{"formula": "Al diffusion along the coincidence interface of Ru(0001) with Si-terminated 3C-SiC(111)", "case": "4:3 surface unit cells, twist angle 30°, in-plane strain in SiC of 1.4% and 1.4%", "xc": "RPBE", "remark": "the same calculation in r2SCAN missed its lab check; an idealized interface; metastable, as the host can rebuild around the defect", "activation energy for migration of the Al interstitial or interstitialcy along [21̄1̄0] [eV]": 0.97, "activation energy for migration of the Al interstitial or interstitialcy along [011̄0] [eV]": 0.97}
{"formula": "Al diffusion along the coincidence interface of Mo(110) with Ti-terminated TiN(111)", "case": "14:13 surface unit cells, twist angle 0.8°, in-plane strain in TiN of 0.2% and -2.7%", "xc": "RPBE", "remark": "the same calculation in r2SCAN missed its lab check; an idealized interface; may depend on the cell's width", "activation energy for migration of the Al interstitial or interstitialcy along [1̄11] [eV]": 1.05, "activation energy for migration of the Al interstitial or interstitialcy along [11̄2] [eV]": 1.05}